{"formula": "magnesium copper titanium oxide MgCu₂TiO₄", "sg": "I4̄, #82", "xc": "DFT-r2SCAN", "hole effective mass mh* harmonically averaged over directions [m_e]": 3.644}
{"formula": "BaSnCuSe3", "sg": "P21/m", "case": "+2% biaxial strain in the (010) plane, other dimensions held", "xc": "DFT-r2SCAN", "average nearest-neighbor distance [Å]": 2.730, "shortest Se nearest-neighbour distance [Å]": 2.427, "maximum first-shell bond length around selenium [Å]": 2.929}
{"formula": "BaMn2NP", "sg": "Cmcm", "xc": "DFT-PBEsol", "remark": "not the ground state", "density of electronic states g(E) within roughly 0.2 eV on either side of the Fermi level [states/eV per atom]": 0.762, "spin polarisation near the Fermi level [%]": -26.16, "maximum spin magnetic moment on a single atom [Bohr magnetons]": 1.301}
{"formula": "potassium sodium phosphide KNa₂P", "sg": "R3m, #160", "xc": "DFT-HSE06", "theoretical bandgap energy [eV]": 0.60}
{"formula": "scandium zirconium niobium carbide ScZr₂NbC₄", "sg": "P1̄, #2", "xc": "DFT-PBEsol", "heat of formation [eV per atom]": -0.80}
{"formula": "C₆H₁₂Te₂", "sg": "P1̄, #2", "xc": "r2SCAN+D3(BJ)", "heat of formation [eV per atom]": -0.04}
{"formula": "Cu₂HgSbS₄", "sg": "I4̄2m, #121", "xc": "PET-MAD-S 1.6 (machine-learned potential)", "mean atomic volume [Å^3/atom]": 21.9}
{"formula": "intermetallic Nb₃Ru₄Ti", "sg": "I4/mmm, #139", "xc": "DFT-PBEsol", "heat of formation [eV per atom]": -0.33}